At the r2SCAN+rVV10 level, LaBr3(ClO2)2 [P2/m] shows an exfoliation energy of 10.0 meV/Å².

At the DFT-r2SCAN level, cubic SrAg2Tl [Fm-3m, #225] shows a volume of 25 Å³/atom.

According to DFT-r2SCAN, monoclinic GeOsS [P21/c, #14] has a magnetic moment of 0.0 μB/atom.

At the DFT-r2SCAN level, YGaSeO6 [P312] shows a formation energy of -2.0 eV/atom.